compound, space group, case, method, remark, Voronoi spin population of the atom [electrons]
3C-SiC, F-43m, "Au on Si's site, 3C polytype, charge -1, spin 1, about C3v symmetry, nucleus: Si with 4 C at 1.83 to 1.89 Å, 3.16 Å from the atom with the most spin, mean of 3 alike", DD-PBE0 on HSE06 geometries, the ground state is unsure, 0.003